{"formula": "Ta₃CAs", "sg": "Cmcm", "xc": "r²SCAN", "real part of the relative permittivity at 633 nm": -1.2, "imaginary part of the dielectric constant at a wavelength of 633 nm": 16}
{"formula": "Zn₃RhSr", "sg": "P4/nmm", "xc": "r²SCAN", "real part of the relative permittivity at 633 nm": -3.4, "imaginary part of the dielectric constant at a wavelength of 633 nm": 23}
{"formula": "InTeSe3", "sg": "P21/m", "xc": "r2SCAN+rVV10", "real part of the relative permittivity at 633 nm": 13, "imaginary part of the dielectric constant at a wavelength of 633 nm": 20}
{"formula": "Hf2CoP", "sg": "P21/m", "xc": "r²SCAN", "real part of the relative permittivity at 633 nm": 3.1, "imaginary part of the dielectric constant at a wavelength of 633 nm": 15}